First-principles data

compound; case; method; remark; result
NH3 adlayer on the Al/Cu-terminated (001) surface of η2-CuAl (axis setting b < c < a); 1.23 nm² of surface per periodic cell; r2SCAN+rVV10//rev-vdW-DF2; not checked against measurements; "mean adsorption energy per adsorbate (negative if bound) (0.8 per nm²) -1.26 eV; mean adsorption energy per adsorbate (negative if bound) (4.1 per nm²) -1.00 eV; mean adsorption energy per adsorbate (negative if bound) (5.7 per nm²) -0.81 eV; mean adsorption energy per adsorbate (negative if bound) (6.5 per nm²) -0.72 eV"
adlayer of NO on aluminum-terminated ZrAl3(110) with the D0₂₃ structure; 1.47 nm² of surface per periodic cell; rev-vdW-DF2; "not checked against measurements; at best metastable in rev-vdW-DF2"; "mean adsorption energy per adsorbate (negative if bound) (0.7 per nm²) -3.22 eV; mean adsorption energy per adsorbate (negative if bound) (2.7 per nm²) -3.07 eV"